First-principles data

crystal & symmetry & case & method & result \\
\hline
Ba$_{2}$Pt$_{3}$AuGa$_{4}$ & P-4m2, no. 115 & neutral Pt monovacancy (5-fold site), 30-atom simulation cell, with respect to the elemental phases & DFT (PBEsol) & formation energy 1.97 eV \\
Y4InSe3 & I4/mmm & (100) surface, 8.7 Å film & HSE06 hybrid DFT & work function φ 3.20 eV \\